Computed values

Crystal & Space group & System & Method & Remark & Result & measured \\
\hline
BiSbSeTe$_2$ & - & ultrathin sheet, two layers, parallel, Te over Sb & r2SCAN+D3(BJ) & doubtful & ionization potential 5.08 eV & - \\
ordered AlAs$_{0.5}$P$_{0.5}$ & P-4m2, no. 115 & 3 + 3 superlattice & MACE-MPA-0 (machine-learned potential) & - & volume 22.0 Å³/atom & - \\
hexagonal close-packed Mg & - & - & PBEsol & - & density 1.796 g/cm³; lattice constant a 3.188 Å; mean distance from Mg to its 12 nearest neighbours 3.168 Å & density = 1.74 g/cm³ (HCP, 298 K), a = 3.209, c = 5.211 Å (hcp, 298 K) \\
BaSrTiRuO$_6$ & P4/mmm, no. 123 & 2 + 2 superlattice & PBE & doubtful: the k-mesh, or the interpolation on it, may be too coarse & spin polarisation near the Fermi level 4.02 %; largest spin moment on one atom 0.722 μB & - \\
MoTaSe$_4$ & P-6m2, no. 187 & - & PBE+D3(BJ) & - & volume 20.5 Å³/atom & - \\
ordered Cd$_{0.75}$Hg$_{0.25}$Se$_{0.25}$S$_{0.25}$Te$_{0.5}$ & P3m1, no. 156 & 1 + 1 superlattice & PBEsol & - & density 6.177 g/cm³; mean distance to the nearest neighbour 2.648 Å; lattice constant a 4.408 Å; lattice constant c 14.45 Å; mean distance from Se to its 4 nearest neighbours 2.664 Å; mean distance from S to its 4 nearest neighbours 2.598 Å & - \\
ordered In$_{0.5}$Ga$_{0.25}$Al$_{0.25}$Sb$_{0.5}$As$_{0.5}$ & P-4m2, no. 115 & 4 + 4 superlattice & PBEsol & - & formation energy -0.16 eV/atom & - \\
Sb3AlAs2P2 & Pm & 2 + 2 superlattice & TPSS & doubtful: it includes the strain energy of another functional's geometry & formation energy 0.00 eV/atom & - \\
ScSbSe$_2$Te & - & ultrathin sheet & r2SCAN & doubtful & ionization potential 4.76 eV & - \\
ordered Mg$_{0.5}$Cd$_{0.5}$O & P-4m2, no. 115 & - & MACE-MPA-0 (machine-learned potential) & - & formation energy -1.93 eV/atom & - \\
ordered K$_{0.5}$Li$_{0.5}$NbO$_3$ & R3, no. 146 & - & PBEsol & doubtful & hole mass (harmonic mean over directions) 2.351 m_e & - \\
HgAs$_2$ & I4$_1$22, no. 98 & - & LAK & doubtful: it includes the strain energy of another functional's geometry & formation energy 0.19 eV/atom & - \\
ordered Ta$_{0.5}$Nb$_{0.5}$O$_2$F & Pmma, no. 51 & 2 + 2 superlattice & PBE & - & volume 15.5 Å³/atom & - \\
ordered Ba$_{0.5}$Sr$_{0.5}$TiO$_3$ & P4mm, no. 99 & 1 + 1 superlattice & PBE & - & volume 12.9 Å³/atom & - \\
ordered TiPtSi$_{0.5}$Ge$_{0.5}$ & P-4m2, no. 115 & 1 + 1 superlattice & PET-OMAD-S+D3(BJ) (machine-learned potential) & - & volume 16.4 Å³/atom & - \\
NiPdGe2 & Pmn21 & 2 + 2 superlattice & MACE-MPA-0 (machine-learned potential) & - & shear modulus (Hill average) 41.08 GPa; Young's modulus (Hill average) 110.2 GPa & - \\